- Li$_{2}$PdNpO$_{6}$ (R3): r²SCAN convex hull distance ΔE$_{hull}$ 53 meV atom⁻¹, atomisation energy per atom 4.90 eV/atom, mass per unit volume 6.92 g/cm³, heat of formation with spin-orbit effects included -2.064 eV/atom
- Ca$_{4}$YAg$_{5}$ (P4/mmm): r²SCAN orbital-resolved DOS at E$_{F}$ for Ca 3d (eV⁻¹ per Ca atom) 0.83, orbital-resolved DOS at E$_{F}$ for Y 4d (eV⁻¹ per Y atom) 1.08, orbital-resolved DOS at E$_{F}$ for Ag 4d (eV⁻¹ per Ag atom) 0.041
- C$_{14}$H$_{24}$Cl$_{2}$N$_{4}$O$_{10}$ (P$\bar{1}$): r²SCAN+rVV10 bulk/shear modulus ratio 3.37, longitudinal sound velocity 4.13 km s⁻¹, v$_{t}$ 1.91 km s⁻¹, mean sound speed 2.15 km s⁻¹, Θ$_{D}$ 307 K, minimal lattice thermal conductivity (k$_{min}$) 1.0 W/m·K
- V$_{8}$Ga (I4/mmm): r²SCAN average Bader charge of V 0.13 e, average Bader charge of Ga -1.02 e
- YPu$_{3}$N$_{4}$ (Cmmm): r²SCAN nearest-neighbour bond length d(Y–N) 2.46 Å, nearest-neighbour bond length d(Pu–N) 2.47 Å
- Th$_{3}$Tl$_{5}$ (Cmcm): r²SCAN N(E$_{F}$) 0.53 per eV per atom
- HfNb$_{3}$Cr$_{8}$ (P3m1): r²SCAN shear modulus 61.1 GPa, Young's modulus E 167 GPa, Poisson coefficient 0.37, mass per unit volume 8.61 g/cm³, modulus of hydrostatic compression 212 GPa, Ranganathan–Ostoja-Starzewski anisotropy index 0.64
- SrZnGa$_{2}$Al (I$\bar{4}$m2): r²SCAN electric field gradient V$_{zz}$ at Sr 2.16 ×10²¹ V/m², electric field gradient asymmetry η at the strontium nucleus 0.00, size of the Sr NMR quadrupolar coupling C$_{Q}$ 16.0 MHz, highest Sr NQR frequency 2.66 MHz, electric field gradient V$_{zz}$ at Zn -3.22 ×10²¹ V/m², electric field gradient asymmetry η at the zinc nucleus 0.00
- Ta2Co2RuIrZn2 (P-4m2): r²SCAN N(E$_{F}$) 0.28 per eV per atom
- Ba$_{2}$SrV$_{2}$O$_{8}$ (R$\bar{3}$m): r²SCAN shifted to the HSE06 gap n$_{∞}$ 1.95, optical dielectric constant 3.81, refractive index at 589 nm 1.99, birefringence Δn at long wavelengths 0.030, refractive-index anisotropy at 589 nm 0.032, Abbe number 33
- K$_{5}$CuSb$_{2}$ (R$\bar{3}$m): r²SCAN+rVV10 m$_{e}$* (DOS) 0.23 m0, effective density of states in the conduction band at 300 K 2.7e+18 per cm³, energy offset of the second conduction band from the first 1.37 eV, hole effective mass 3.1 m0, valence band DOS mass 6.5 m0, N$_{V}$ (300 K) 4.2e+20 per cm³
- ZrS$_{2}$Cl$_{2}$ (C2/m): HSE theoretical direct band gap 2.33 eV, bandgap calculated with spin–orbit coupling (SOC) 2.33 eV
- K$_{2}$Ag$_{2}$PuSe$_{4}$ (C2/m): r²SCAN+rVV10 band center ε_5f − E$_{VBM}$ of occupied Pu states -1.42 eV, Se 4p electron count per atom (filled states) 4.7, band center ε_4p − E$_{VBM}$ of occupied Se states -2.24 eV
- AgMg(SO$_{4}$)$_{2}$ (P2$_{1}$/c): r²SCAN Ag 4d electron count per atom (filled states) 9.4, band center ε_4d − E$_{VBM}$ of occupied Ag states -2.76 eV, S 3p electron count per atom (filled states) 1.2, band center ε_3p − E$_{VBM}$ of occupied S states -6.76 eV, O 2p electron count per atom (filled states) 4.9, band center ε_2p − E$_{VBM}$ of occupied O states -3.56 eV
- Zr2AuSb3 (P-4m2): r²SCAN ħω_p 4.07 eV, root-mean-square Fermi velocity 5.45 ×10⁵ m/s, electrical resistivity times electron MFP 19.9 ×10⁻¹⁶ Ω m², minimum plasma frequency 1.98 eV, ħω_p (max) 4.78 eV, product of resistivity and electron mean free path along the most favourable axis 15.6 ×10⁻¹⁶ Ω m²
- Y$_{6}$MnAs$_{2}$ (P$\bar{6}$2m): r²SCAN+rVV10 theoretical band-gap energy 0.00 eV
- VW$_{4}$Mo$_{3}$ (Immm): r²SCAN second-order elastic constant C$_{44}$ 118 GPa, second-order elastic constant C$_{55}$ 119 GPa, second-order elastic constant C$_{66}$ 168 GPa
- CuCoV$_{2}$O$_{7}$ (P1): r²SCAN+U average volume per atom 11.9 Å³ per atom
- Zr$_{2}$Zn$_{16}$Ga (R3m): r²SCAN N(E$_{F}$) 0.22 per eV per atom
- Ca$_{3}$Ir(CN)$_{3}$ (P6$_{3}$/m): r²SCAN conduction-band effective mass parallel to the ab plane 0.56 m0, electron effective mass m$_{e}$* along the c direction 1.7 m0
- CaY$_{2}$ScSe$_{4}$ (P2/m): r²SCAN spectral position of the reflectivity minimum 490 nm, reflectivity at the bottom of the spectral dip 4 %
- ordered CaIn$_{0.5}$Al$_{0.5}$ (Fm$\bar{3}$m): r²SCAN R at λ = 450 nm 61 %, R at λ = 550 nm 53 %, R at λ = 633 nm 62 %, R at λ = 650 nm 62 %
- C$_{14}$H$_{14}$O$_{2}$Se (P$\bar{1}$): r²SCAN+rVV10 shifted to the HSE06 gap energy at which direct absorption first reaches 1 per micrometre 3.60 eV, theoretical offset of the absorption onset above the band gap 0.06 eV, energy at which direct absorption first reaches 10 per micrometre 3.73 eV, α$_{dir}$(589 nm) 0.00 per μm, theoretical maximum power conversion efficiency of a 0.5 μm thick solar cell from direct absorption 0.9 %
- Sn$_{3}$Bi$_{8}$ (P$\bar{1}$): r²SCAN+rVV10 orbital-resolved DOS at E$_{F}$ for Sn 5s (eV⁻¹ per Sn atom) 0.092, orbital-resolved DOS at E$_{F}$ for Sn 5p (eV⁻¹ per Sn atom) 0.32, orbital-resolved DOS at E$_{F}$ for Bi 6s (eV⁻¹ per Bi atom) 0.036, orbital-resolved DOS at E$_{F}$ for Bi 6p (eV⁻¹ per Bi atom) 0.42